DFT results

With transition-state theory on HSE06-D3(BJ)//r²SCAN+rVV10, we obtain for the reaction O-[C3H9Si]* + CoCp2 → O-Co(C5H5)* + [C3H9Si]C5H5 (CoCp2 = bis(cyclopentadienyl)cobalt) at a full inhibitor layer of (dimethylamino)trimethylsilane (bound by SiMe3(NMe2) + H* → SiC3H9* + C2H7N; 0.7 per nm²) on SiOCH model surface of methylated a-SiO2 (2.8 Si-CH3/nm², 1.4 OH/nm²) (1.45 nm² cell, gas at 10 Pa) (remark: not checked against measurements; a higher saddle may lie on the way; from a constrained structure, not a true saddle; its electronic state is in doubt; one patch of a glass that a learned potential made; the slab may have a lower form; with estimated vibrations) a log₁₀ of the net reaction rate per surface site (s⁻¹) at 150 °C, side reactions ignored of -31.0, a log₁₀ of the net reaction rate per surface site (s⁻¹) at 250 °C, side reactions ignored of -25.1 and a log₁₀ of the net reaction rate per surface site (s⁻¹) at 350 °C, side reactions ignored of -21.1.
Calculations on the reaction C4H9S* + H* → BuSH at a full inhibitor layer of butanethiol (bound by BuSH + OH* → C4H9S* + H2O; 2.7 per nm²) on OH-terminated amorphous TiO2 (4.1 OH nm⁻²) (1.46 nm² cell) with transition-state theory on ωB97M-V//r²SCAN+rVV10 (remark: r2SCAN+rVV10 missed its lab check on layers' densities and losses; a higher saddle may lie on the way; one patch of a glass that a learned potential made; the loss may only thin the layer; the reference surface relaxed to a lower form) yield a log₁₀ of the net reaction rate per surface site (s⁻¹) at 150 °C, side reactions ignored of 1.3, a log₁₀ of the net reaction rate per surface site (s⁻¹) at 250 °C, side reactions ignored of 3.5, a log₁₀ of the net reaction rate per surface site (s⁻¹) at 350 °C, side reactions ignored of 5.0 and a log₁₀ of the net reaction rate per surface site (s⁻¹) at 450 °C, side reactions ignored of 6.1.
With transition-state theory on rev-vdW-DF2//r²SCAN+rVV10, we obtain for the reaction O-H* + MoOCl4 → O-MoOCl3* + HCl at a full inhibitor layer of acetylacetone (enol) (bound by Hacac + OH* → C5H7O2* + H2O; 3.6 per nm²) on OH-terminated amorphous Al2O3 (7.2 OH nm⁻²) (1.11 nm² cell, gas at 10 Pa) (remark: not checked against measurements; a product has no bond to the surface, and might desorb; from a constrained structure, not a true saddle; one patch of a glass that a learned potential made; the adsorbed precursor is ionized, so this holds only at about one per cell; the slab has a lower form; with estimated vibrations) a log₁₀ of the net reaction rate per surface site (s⁻¹) at 250 °C, side reactions ignored of -13.3, a log₁₀ of the net reaction rate per surface site (s⁻¹) at 400 °C, side reactions ignored of -10.4 and a log₁₀ of the net reaction rate per surface site (s⁻¹) at 550 °C, side reactions ignored of -8.6.
With transition-state theory on r²SCAN+rVV10, we obtain for the reaction Mo(NMe2)4 → Mo(NMe2)3* + NMe2* (Mo(NMe2)4 = tetrakis(dimethylamido)molybdenum) at a full inhibitor layer of (dimethylamino)trimethylsilane (bound by SiMe3(NMe2) → SiC5H14N* + ½ H2; 2.0 per nm²) on clean tungsten (110) surface (1.48 nm² cell, gas at 10 Pa) (remark: not checked against measurements; a product has no bond to the surface, and might desorb; the inhibitors move aside, over an unknown barrier; the product can fall back, so it assumes a further step that takes 1 s; with estimated vibrations) a log₁₀ of the net reaction rate per surface site (s⁻¹) at 150 °C, side reactions ignored of -27.4, a log₁₀ of the net reaction rate per surface site (s⁻¹) at 250 °C, side reactions ignored of -23.4 and a log₁₀ of the net reaction rate per surface site (s⁻¹) at 350 °C, side reactions ignored of -22.1.
Calculations on the reaction HfCl4 → HfCl3* + Cl* at a full inhibitor layer of methanethiol (bound by MeSH → CH3S* + ½ H2; 6.3 per nm²) on clean ruthenium (0001) surface (1.57 nm² cell, gas at 10 Pa) with transition-state theory on rev-vdW-DF2//r²SCAN+rVV10 (remark: not checked against measurements; an unconfirmed saddle; the product can fall back, so it assumes a further step that takes 1 s; with estimated vibrations) yield a log₁₀ of the net reaction rate per surface site (s⁻¹) at 150 °C, side reactions ignored of -9.6, a log₁₀ of the net reaction rate per surface site (s⁻¹) at 250 °C, side reactions ignored of -10.3 and a log₁₀ of the net reaction rate per surface site (s⁻¹) at 350 °C, side reactions ignored of -10.7.
With transition-state theory on r²SCAN+rVV10, we obtain for the reaction N-H* + Mo(C6H6)2 → N-Mo(C6H6)(C6H6·H)* on a-Si3N4 with an areal density of 4.3 per nm² for NH2 and 4.3 per nm² for NH (1.16 nm² cell, gas at 10 Pa) (remark: this method missed its lab check on sticking probabilities; a lower path may exist; a structure isn't fully relaxed; an approximate top, which may be no true saddle; its edge-sharing tetrahedra may be unusually reactive; one patch of a glass that a learned potential made; the product can fall back, so it assumes a further step that takes 1 s; the slab has a lower form) a log₁₀ of the net reaction rate per surface site (s⁻¹) at 150 °C, side reactions ignored of -17.6, a log₁₀ of the net reaction rate per surface site (s⁻¹) at 250 °C, side reactions ignored of -16.9, a log₁₀ of the net reaction rate per surface site (s⁻¹) at 350 °C, side reactions ignored of -16.4 and a log₁₀ of the net reaction rate per surface site (s⁻¹) at 450 °C, side reactions ignored of -16.1.
Calculations on the reaction C3H7Cl2OSi* + H* → C3H8Cl2OSi at a full inhibitor layer of trichloro(propyl)silane (bound by Si(nPr)Cl3 + H* → SiC3H7Cl2* + HCl; 2.5 per nm²) on amorphous HfO2 with 6.7 OH per nm² (1.19 nm² cell) with transition-state theory on ωB97M-V//r²SCAN+rVV10 (remark: r2SCAN+rVV10 missed its lab check on layers' densities and losses; one patch of a glass that a learned potential made; the loss may only thin the layer) yield a log₁₀ of the net reaction rate per surface site (s⁻¹) at 150 °C, side reactions ignored of -13.1, a log₁₀ of the net reaction rate per surface site (s⁻¹) at 250 °C, side reactions ignored of -7.0, a log₁₀ of the net reaction rate per surface site (s⁻¹) at 350 °C, side reactions ignored of -2.9 and a log₁₀ of the net reaction rate per surface site (s⁻¹) at 450 °C, side reactions ignored of 0.1.
Calculations on the reaction [C6H6N]* + Ru(EtCp)2 → EtCp* + [C6H6N]Ru(EtCp) (Ru(EtCp)2 = bis(ethylcyclopentadienyl)ruthenium) at a full inhibitor layer of aniline (bound by aniline + OH* → C6H6N* + H2O; 4.2 per nm²) on native copper oxide modeled as Cu2O(100) with 5.6 bridging OH nm⁻² (1.43 nm² cell, gas at 10 Pa) with transition-state theory on optB88-vdW//r²SCAN+rVV10 (remark: not checked against measurements; a surface atom is drawn up, over an unknown barrier; from a constrained structure, not a true saddle; the final products' energy is unknown; with estimated vibrations) yield a log₁₀ of the net reaction rate per surface site (s⁻¹) at 150 °C, side reactions ignored of -52.0, a log₁₀ of the net reaction rate per surface site (s⁻¹) at 250 °C, side reactions ignored of -42.2 and a log₁₀ of the net reaction rate per surface site (s⁻¹) at 350 °C, side reactions ignored of -35.4.
With transition-state theory on r²SCAN+rVV10, we obtain for the reaction [C2H6N]* + Ru(dmbd)(CO)3 → [C2H6N]Ru(dmbd)(CO)2* + CO (Ru(dmbd)(CO)3 = tricarbonyl(2,3-dimethylbutadiene)ruthenium) at a full inhibitor layer of bis(dimethylamino)dimethylsilane (bound by SiMe2(NMe2)2 → SiC4H12N* + C2H6N*; 1.1 per nm²), less one molecule per cell, on clean TiN(100) (1.78 nm² cell, gas at 10 Pa) (remark: not checked against measurements; a lower path may exist; from a constrained structure, not a true saddle; with estimated vibrations) a log₁₀ of the net reaction rate per surface site (s⁻¹) at 150 °C, side reactions ignored of -24.5, a log₁₀ of the net reaction rate per surface site (s⁻¹) at 250 °C, side reactions ignored of -17.6 and a log₁₀ of the net reaction rate per surface site (s⁻¹) at 350 °C, side reactions ignored of -15.0.
Calculations on the reaction MoCl5 → MoCl4* + Cl* at a full inhibitor layer of butylphosphonic acid (bound by BuPO3H2 → PC4H10O3* + ½ H2; 5.4 per nm²) on bare Cu(111) (1.48 nm² cell, gas at 10 Pa) with transition-state theory on optB88-vdW//r²SCAN+rVV10 (remark: not checked against measurements; a higher saddle may lie on the way; a lower path may exist; from a constrained structure, not a true saddle; the adsorbed precursor is ionized, so this holds only at about one per cell; the inhibitors move aside, over an unknown barrier; the product can fall back, so it assumes a further step that takes 1 s; the top may be a constrained point on the way into the layer; with estimated vibrations) yield a log₁₀ of the net reaction rate per surface site (s⁻¹) at 250 °C, side reactions ignored of -27.6, a log₁₀ of the net reaction rate per surface site (s⁻¹) at 400 °C, side reactions ignored of -24.5 and a log₁₀ of the net reaction rate per surface site (s⁻¹) at 550 °C, side reactions ignored of -22.4.
Calculations on the reaction [C4H9S]* + HfCl4 → Cl* + [C4H9S]HfCl3* at a full inhibitor layer of butanethiol (bound by BuSH + OH* → C4H9S* + H2O; 3.1 per nm²), less one molecule per cell, on OH-terminated amorphous Ta2O5 (4.7 OH nm⁻²) (1.27 nm² cell, gas at 10 Pa) with transition-state theory on ωB97M-V//r²SCAN+rVV10 (remark: not checked against measurements; an unconfirmed saddle; one patch of a glass that a learned potential made; the product can fall back, so it assumes a further step that takes 1 s; the slab has a lower form; with estimated vibrations) yield a log₁₀ of the net reaction rate per surface site (s⁻¹) at 150 °C, side reactions ignored of 1.0, a log₁₀ of the net reaction rate per surface site (s⁻¹) at 250 °C, side reactions ignored of 0.8 and a log₁₀ of the net reaction rate per surface site (s⁻¹) at 350 °C, side reactions ignored of 0.7.